Simulation summary

## CsV(SO<sub>4</sub>)<sub>2</sub> (P-3, No. 147)
r²SCAN+U results
bulk modulus: 30 GPa

## Ti<sub>3</sub>NiPd<sub>3</sub>As<sub>4</sub> (Pm, No. 6)
r²SCAN results
bulk modulus: 140 GPa

## Ba<sub>3</sub>LaTe<sub>4</sub> (Cmmm, No. 65)
r²SCAN+rVV10 results
bulk modulus: 38 GPa

## FeRhIrPt (Pmmm, No. 47)
r²SCAN results
bulk modulus: 269 GPa